DFT results

Task: estimate the HSE result for Si substituting for O in RuO2 (P42/mnm) (1 in 16).
Answer: density of states within about 0.4 eV of the Fermi level 0.365 states/eV per atom

Q: What does HSE give for N incorporated on the C sublattice (N_C) (next to 4 W) in trigonal W₂TiSiC₄ (P3m1, No. 156) (1 out of 16) (remark: doubtful: the average over energy may be far from the value at the Fermi level itself, and can even change the other way)?
A: The density of states within about 0.4 eV of the Fermi level is 0.304 states/eV per atom.

Q: What does r²SCAN give for a neutral Co monovacancy (V_Co) (next to 11 Co and 1 Ge) in tetragonal Co₈Ge (I4/mmm, No. 139) (periodic cell with 27 atoms)?
A: The density of states within about 0.4 eV of the Fermi level is 0.771 states/eV per atom, the spin polarisation near the Fermi level is -62.88 %, the net spin moment of the cell is 41.01 μB and the largest spin moment on one atom is 1.921 μB.

Task: estimate the GGA-PBEsol result for Nb substituting for Ta in TaTcIrAl (F-43m) (12.5% Nb).
Answer: density of states within about 0.4 eV of the Fermi level 0.096 states/eV per atom